Computed values

The (001) surface of Pd5InP (space group P4/mmm) was studied in r2SCAN meta-GGA, where its surface energy equals 1.43 J/m2.